1. α-Al₄SiC₄: DD-RSH-CAM theoretical DD-RSH-CAM minimum direct gap minus fundamental gap 0.73 eV
2. PbGeS₂ in Pmc2₁: DD-RSH-CAM with spin-orbit coupling theoretical DD-RSH-CAM minimum direct gap minus fundamental gap 0.40 eV
3. indium monosulfide (InS) in Pnnm: DD-RSH-CAM with spin-orbit coupling theoretical DD-RSH-CAM minimum direct gap minus fundamental gap 0.34 eV
4. SrAlSiH in P3m1: DD-RSH-CAM with spin-orbit coupling theoretical DD-RSH-CAM minimum direct gap minus fundamental gap 0.59 eV
5. 2H-silicon carbide: DD-RSH-CAM theoretical DD-RSH-CAM minimum direct gap minus fundamental gap 1.85 eV
6. Mg3ZnSe4 in P-43m: DD-RSH-CAM with spin-orbit coupling theoretical DD-RSH-CAM minimum direct gap minus fundamental gap 0.00 eV
7. ordered CdSe₀.₅S₀.₅ in Pna2₁: DD-RSH-CAM with spin-orbit coupling theoretical DD-RSH-CAM minimum direct gap minus fundamental gap 0.00 eV
8. Cd₂AuAlS₄ in I4̄2m: DD-RSH-CAM with spin-orbit coupling theoretical DD-RSH-CAM minimum direct gap minus fundamental gap 0.01 eV
9. ordered Cd₀.₂₅Zn₀.₇₅Se in P4̄3m: DD-RSH-CAM with spin-orbit coupling theoretical DD-RSH-CAM minimum direct gap minus fundamental gap 0.00 eV
10. ordered Mg₀.₇₅Cd₀.₂₅S in Cmmm: DD-RSH-CAM with spin-orbit coupling theoretical DD-RSH-CAM minimum direct gap minus fundamental gap 0.10 eV
11. lutetium stannate (Lu₂Sn₂O₇) in Fd3̄m: DD-RSH-CAM with spin-orbit coupling theoretical DD-RSH-CAM minimum direct gap minus fundamental gap 0.00 eV
12. Mg₂Al₂S₅ in P3̄m1: DD-RSH-CAM theoretical DD-RSH-CAM minimum direct gap minus fundamental gap 0.23 eV
13. Sr₄HfO₆ in R3̄c: DD-RSH-CAM with spin-orbit coupling theoretical DD-RSH-CAM minimum direct gap minus fundamental gap 0.00 eV
14. CdGaSbTe in Pmn21: DD-RSH-CAM with spin-orbit coupling theoretical DD-RSH-CAM minimum direct gap minus fundamental gap 0.00 eV
15. orthorhombic zinc germanium nitride: DD-RSH-CAM with spin-orbit coupling theoretical DD-RSH-CAM minimum direct gap minus fundamental gap 0.00 eV
16. zirconium triselenide (ZrSe₃) in P2₁/m: DD-RSH-CAM with spin-orbit coupling theoretical DD-RSH-CAM minimum direct gap minus fundamental gap 0.36 eV
17. Ag2CdSnSe2S2 in C2: DD-RSH-CAM with spin-orbit coupling theoretical DD-RSH-CAM minimum direct gap minus fundamental gap 0.00 eV
18. ordered Mg₀.₄Cd₀.₂Zn₀.₄Se in Imm2: DD-RSH-CAM with spin-orbit coupling theoretical DD-RSH-CAM minimum direct gap minus fundamental gap 0.00 eV
19. Na₄AgCl₅ in Immm: DD-RSH-CAM with spin-orbit coupling theoretical DD-RSH-CAM minimum direct gap minus fundamental gap 0.44 eV
20. indium(III) chloride (InCl₃) in Cmcm: DD-RSH-CAM with spin-orbit coupling theoretical DD-RSH-CAM minimum direct gap minus fundamental gap 0.03 eV
21. CuGa₅Se₈ in C2: DD-RSH-CAM with spin-orbit coupling theoretical DD-RSH-CAM minimum direct gap minus fundamental gap 0.00 eV
22. YIn₃S₆ in P2₁/m: DD-RSH-CAM with spin-orbit coupling theoretical DD-RSH-CAM minimum direct gap minus fundamental gap 0.19 eV
23. Ga₂SiTe in I4̄2d: DD-RSH-CAM with spin-orbit coupling theoretical DD-RSH-CAM minimum direct gap minus fundamental gap 0.13 eV
24. SrBe₃O₄ in P6̄2c: DD-RSH-CAM with spin-orbit coupling theoretical DD-RSH-CAM minimum direct gap minus fundamental gap 0.00 eV